Computed values

With rev-vdW-DF2, we obtain for the reaction Mo((CH3)3CN)2(N(CH3)2)2* → Mo((CH3)3CN)2(N(CH3)2)* + N(CH3)2* on Mo(110) precovered with 9.1 NH per nm² (surface cell area 1.75 nm²) (remark: this method missed its lab check on clean surfaces' barriers; the layer rearranges into a higher form than its reference, and a lower one may exist) an energy of the transition state relative to the gas-phase reactant of -0.23 eV.

With rev-vdW-DF2, we obtain for the reaction Ru(acac)2(CO)2* → Ru(acac)(CO)2* + acac* on Ru(0001) precovered with 1.3 acac per nm² (1.59 nm² cell, acac: acetylacetonate) (remark: this method missed its lab check on clean surfaces' barriers; the barrier may be too high, as the path starts above the reactants' lowest state; any barrier to entering the layer is left out; the saddle is mainly another motion than the bond's breaking) an energy of the transition state relative to the gas-phase reactant of -1.77 eV.

With RPBE//rev-vdW-DF2, we obtain for N₂* dissociation to 2 N* on NH/Ir(111) at a coverage of 3.9 NH/nm² (surface cell area 1.03 nm²) (remark: the barrier may be far too high, as the path may not begin at the reactant's lowest pose; counts from the reactant's rearranged layer; the top may be too high, as its layer is in a higher form than the reactant's; the search may have missed a lower arrangement of the layer) an energy of the transition state relative to the gas-phase reactant of 3.13 eV and an energy of the transition state less that on the clean surface, both relative to the gas of 0.55 eV.

With RPBE//rev-vdW-DF2, we obtain for the reaction Al(C2H5)2(dmap)* → Al(C2H5)2* + dmap* on Al/Ni-terminated NiAl(110) (dmap: 1-dimethylamino-2-propoxide) an energy of the transition state relative to the gas-phase reactant of 0.81 eV.

With r2SCAN+rVV10//rev-vdW-DF2, we obtain for the dissociation of adsorbed NH₃ to adsorbed NH₂ and H on Rh(111) with 1.3 preadsorbed acetylacetonate ligands per nm² (1.57 nm² cell, acac: acetylacetonate) (remark: the same calculation in rev-vdW-DF2 missed its lab check on clean surfaces' barriers; any barrier to entering the layer is left out; the slab's lower magnetic state isn't used) an energy of the transition state relative to the gas-phase reactant of 0.05 eV.

With r2SCAN+rVV10//rev-vdW-DF2, we obtain for the reaction Si3H8* → SiH3SiH2SiH2* + H* on Si-terminated tetragonal MoSi2(112) precovered with 12.1 O per nm² (1.24 nm² cell) (remark: the same calculation in rev-vdW-DF2 missed its lab check on clean surfaces' barriers; the layer has a lower arrangement that the search missed; the surface itself rearranges; may include a further rebuilding of the surface; any barrier to entering the layer is left out; the saddle is mainly another motion than the bond's breaking) an energy of the transition state relative to the gas-phase reactant of -0.11 eV.

Calculations on SiF₃N(CH₃)₂* → SiF₂N(CH₃)₂* + F* on C49 TiSi₂(021) (Si-terminated, a < c < b setting) with RPBE//rev-vdW-DF2 (remark: DFT didn't follow the whole path) yield an energy of the transition state relative to the gas-phase reactant of 1.09 eV.